DFT results

We ran r2SCAN on cleavage through a sheet of Ge on Si sites in the (111) plane of Si (elemental silicon) in Fd-3m, No. 227 (Ge coverage of the plane 7.8 atoms nm⁻² or 1 per primitive 1×1 cell, no net cell charge, cleavage through a 2.36 Å interlayer gap) (remark: not checked against measurements) and found that its change in relaxed work of separation per Ge atom (bulk-to-surface segregation energy, negative if embrittling) is -0.15 eV, its relative change in relaxed W_sep vs. the pure crystal is -5.9 % and its ideal work of separation to form two relaxed surfaces is 2.95 J/m^2.